Compound & Symmetry & Case & Theory & N(E) within ~0.2 eV of E_F [states/eV per atom] \\
\hline
SrHfPd2 & P4/mmm, no. 123 & (110) surface, d_slab = 7.2 Å & PBEsol & 0.575 \\